## tetragonal Pd₃Ge (palladium germanide) (I4/mcm)
PBEsol results
density of electronic states g(E) within roughly 0.4 eV on either side of the Fermi level: 0.341 states/eV per atom

## trigonal V₃Ge₂Sn (P3m1)
optB88-vdW results
remark: doubtful
density of electronic states g(E) within roughly 0.4 eV on either side of the Fermi level: 0.901 states/eV per atom
spin polarization near EF: 20.19 %
maximum local spin moment: 2.591 μ_B

## monoclinic ZrTa₂B (zirconium tantalum boride) (C2/m)
AM05 results
density of electronic states g(E) within roughly 0.4 eV on either side of the Fermi level: 0.713 states/eV per atom

## monoclinic intermetallic LiScPt (P2₁/m)
LDA results
density of electronic states g(E) within roughly 0.4 eV on either side of the Fermi level: 0.597 states/eV per atom

## tetragonal intermetallic MnFeGa₂ (P4/mmm)
LDA results
density of electronic states g(E) within roughly 0.4 eV on either side of the Fermi level: 0.811 states/eV per atom
spin polarization near EF: -53.93 %
maximum local spin moment: 2.296 μ_B

## tetragonal intermetallic HfCo₂Al (I4/mmm)
r2SCAN results
density of electronic states g(E) within roughly 0.4 eV on either side of the Fermi level: 0.354 states/eV per atom
spin polarization near EF: 74.80 %
maximum local spin moment: 0.767 μ_B

## monoclinic AgS (silver sulfide) (C2/m)
r2SCAN-L results
density of electronic states g(E) within roughly 0.4 eV on either side of the Fermi level: 0.400 states/eV per atom

## Pt3Pd3Ag3In2Ga (Cmm2)
WC results
density of electronic states g(E) within roughly 0.4 eV on either side of the Fermi level: 0.292 states/eV per atom